hexagonal BN, Rh_{B} center, with the pure elements as reservoirs by rev-vdW-DF2 with HSE06 band edges (remark: not converged with the cell's size; not checked against measurements) → formation energy with the Fermi level at midgap 7.44 eV, favoured charge state with the Fermi energy at the middle of the band gap 0.00 e
zinc-blende GaSb (space group F-43m), Ru_{Ga} center, with the pure elements as reservoirs by rev-vdW-DF2 with HSE06 band edges (remark: an unsure finite-size correction; not checked against measurements) → formation energy with the Fermi level at midgap 1.99 eV, favoured charge state with the Fermi energy at the middle of the band gap 0.00 e
rhombohedral GeTe, Si_{Te} center, with the pure elements as reservoirs by rev-vdW-DF2 with HSE06 band edges (remark: not checked against measurements) → formation energy with the Fermi level at midgap 0.92 eV, favoured charge state with the Fermi energy at the middle of the band gap -2 e
monoclinic As2Se3 (space group P21/c), Sb on As's site, on the 4e site with 3 Se neighbours at a mean 2.43 Å, with the pure elements as reservoirs by r2SCAN+rVV10 with HSE06 band edges (remark: not checked against measurements) → formation energy with the Fermi level at midgap -0.27 eV, favoured charge state with the Fermi energy at the middle of the band gap 0.00 e
rutile SnO₂, erbium substitutional on tin, with the pure elements as reservoirs by r2SCAN with HSE06 band edges (remark: the guest's 4f shell is frozen; not checked against measurements) → formation energy with the Fermi level at midgap -2.62 eV, favoured charge state with the Fermi energy at the middle of the band gap -1 e
HfZrO4 (space group Cmmm), interstitial N, with the pure elements as reservoirs by r2SCAN with HSE06 band edges (remark: a lower state may be missing; not checked against measurements) → formation energy with the Fermi level at midgap 3.90 eV, favoured charge state with the Fermi energy at the middle of the band gap -1 e
ZrO2 (space group P42/nmc), Al on Zr's site, with the pure elements as reservoirs by r2SCAN with HSE06 band edges (remark: not checked against measurements) → formation energy with the Fermi level at midgap 3.08 eV, favoured charge state with the Fermi energy at the middle of the band gap -1 e
rhombohedral AlF3, As_{Al} center, with the pure elements as reservoirs by r2SCAN with HSE06 band edges (remark: not checked against measurements) → formation energy with the Fermi level at midgap 8.42 eV, favoured charge state with the Fermi energy at the middle of the band gap 0.00 e
corundum-type Ga2O3, Au_{Ga} center, with the pure elements as reservoirs by HSE06 (remark: not checked against measurements) → formation energy with the Fermi level at midgap 7.27 eV, favoured charge state with the Fermi energy at the middle of the band gap 1 e, formation energy (charge +2, Fermi level at VBM) 3.06 eV, formation energy (charge +1, Fermi level at VBM) 4.95 eV, formation energy (charge 0, Fermi level at VBM) 7.28 eV, formation energy (charge -1, Fermi level at VBM) 10.46 eV
HfO2 (space group Pca21), Pb on Hf's site, with the pure elements as reservoirs by rev-vdW-DF2 with HSE06 band edges (remark: not checked against measurements) → formation energy with the Fermi level at midgap 8.50 eV, favoured charge state with the Fermi energy at the middle of the band gap -2 e
alpha-quartz GeO2, Cu_{i} center, with the pure elements as reservoirs by HSE06 (remark: a lower state may be missing; not checked against measurements) → formation energy with the Fermi level at midgap 0.40 eV, favoured charge state with the Fermi energy at the middle of the band gap 1 e, formation energy (charge +2, Fermi level at VBM) -4.64 eV, formation energy (charge +1, Fermi level at VBM) -2.52 eV, formation energy (charge 0, Fermi level at VBM) 3.09 eV
ferroelectric NbLiO3, Mo_{i} center, with the pure elements as reservoirs by HSE06 (remark: a lower state may be missing; an unsure finite-size correction; the guest may have taken a host atom's site; a hybrid suits this metal reservoir poorly; not checked against measurements) → formation energy with the Fermi level at midgap -2.25 eV, favoured charge state with the Fermi energy at the middle of the band gap 6 e, formation energy (charge +6, Fermi level at VBM) -17.94 eV
rhombohedral GaInZnO4 (space group R3m), Rh_{Ga} center, with the pure elements as reservoirs by r2SCAN with HSE06 band edges (remark: not checked against measurements) → formation energy with the Fermi level at midgap 4.75 eV, favoured charge state with the Fermi energy at the middle of the band gap 0.00 e
rutile TiO2 (space group P42/mnm), Pb_{Ti} center, with the pure elements as reservoirs by HSE06 (remark: a hybrid suits this metal reservoir poorly; not checked against measurements) → formation energy with the Fermi level at midgap 7.91 eV, favoured charge state with the Fermi energy at the middle of the band gap 0.00 e, formation energy (charge 0, Fermi level at VBM) 7.91 eV, formation energy (charge -2, Fermi level at VBM) 13.33 eV
B-Nb2O5 (space group C2/c), interstitial Si, with the pure elements as reservoirs by HSE06 (remark: a lower state may be missing; not checked against measurements) → formation energy with the Fermi level at midgap -6.34 eV, favoured charge state with the Fermi energy at the middle of the band gap 4 e, formation energy (charge +4, Fermi level at VBM) -14.69 eV, formation energy (charge +3, Fermi level at VBM) -11.38 eV
sphalerite ZnSe, Ni_{Zn} center, with the pure elements as reservoirs by r2SCAN with HSE06 band edges (remark: not checked against measurements) → formation energy with the Fermi level at midgap 1.44 eV, favoured charge state with the Fermi energy at the middle of the band gap 0.00 e